First-principles data

cubic Ir2ZnGa (#225) by LDA → theoretical band-gap energy 0.0 eV
rhombohedral As2O3 (#160) by DSH → theoretical band-gap energy 6.2 eV; vs experiment: As2O3 (phase not stated): band gap 4.0 eV (approximate value)
monoclinic B6P5As (#8), +2.25% shear strain between [001] and [010] by HSE06 → theoretical band-gap energy 1.7 eV
rhombohedral Sn2Te3 (#166), +1.5% biaxial strain in the (0001) plane by MS-B86bl → theoretical band-gap energy 0.0 eV
monoclinic C6H8Cl2N2Ni (#13), at 4.5 GPa by LDA → theoretical band-gap energy 0.5 eV
Ta2MoOs (Fm-3m), +4.5% biaxial strain in the (111) plane by HSE06 → theoretical band-gap energy 0.0 eV
cubic La3FeIn (#221) by HSE06 → theoretical band-gap energy 0.0 eV
Mg2Cd3Se4Te (Imm2) by HSE06 → theoretical band-gap energy 1.8 eV
monoclinic Ta2NbSbO10 (#6), +1.5% biaxial strain in the (010) plane by PBE0@PBE → theoretical band-gap energy 4.2 eV
orthorhombic Si2S3Se (#42), at 12 GPa by HSE06+D3(BJ) → theoretical band-gap energy 0.0 eV
rhombohedral CuRh5Al9 (#146) by LAK → theoretical band-gap energy 0.0 eV
rhombohedral HgMg2S2Se (#160) by r2SCAN → theoretical band-gap energy 1.1 eV
cubic CaRhAs (#198), at 4 GPa by SCAN+rVV10 → theoretical band-gap energy 0.0 eV
monoclinic Au5Ni4 (#12), spins ferromagnetic by LDA → theoretical band-gap energy 0.0 eV
Co5NiIn6 (Cmmm) by PBEsol → theoretical band-gap energy 0.0 eV
orthorhombic Pd4Ag5 (#71), on the lattice of Pd4Cu5 by HSE06 → theoretical band-gap energy 0.0 eV